{"formula": "free-standing HfO₂ slab (parent phase: polar orthorhombic Pca21, orientation: (001), cation layers: 6)", "case": "bulk P ∥ c, 1 H₂O/face taken up in a 26 Å² cell, P+ and P− faces as cut", "xc": "r2SCAN on r2SCAN+rVV10 geometries", "remark": "not checked against measurements", "ΔE_bulk of the parent phase relative to the m-phase (P21/c) [meV per cation]": 61.7}
{"formula": "unsupported 6-cation-layer ZrO₂ (001) slab cleaved from the tetragonal P42/nmc phase", "case": "indices for (a, b, c) = (3.6, 3.6, 5.2) Å, 3 H₂O(ads) per 26 Å² on each side", "xc": "one-shot HSE06 on r2SCAN+rVV10 orbitals and geometries", "remark": "not checked against measurements", "ΔE_bulk of the parent phase relative to the m-phase (P21/c) [meV per cation]": 96.6}
{"formula": "a free-standing (010) film of 2 cation layers cut from polar orthorhombic (Pca21) Hf0.5Zr0.5O2", "case": "polar axis c, Hf and Zr in alternate planes, in-plane lattice relaxed, with areas as cut, bare", "xc": "HSE06 on r2SCAN+rVV10 geometries", "remark": "not checked against measurements", "ΔE_bulk of the parent phase relative to the m-phase (P21/c) [meV per cation]": 66.5}